{"compound": "InGaZnO4 (amorphous)", "system": "O atom (neighbours Ga at 1.85 Å (which has 4 O), In at 2.12 Å (5 O), In at 2.15 Å (5 O); 3.63 Å from the defect) at an O vacancy holding two H (charge 0; as two H on metals; the missing O was bonded to 3 In and 1 Ga; nearest metals Ga at 1.7 Å, In at 2.1 Å, In at 2.3 Å, In at 2.6 Å and Zn at 3.4 Å)", "method": "LAK on r2SCAN geometries", "remark": "such values missed their lab check; a learned potential made the glass", "oxygen-17 quadrupolar coupling C_Q [MHz]": 3.99, "asymmetry parameter η of the electric field gradient tensor": 0.46}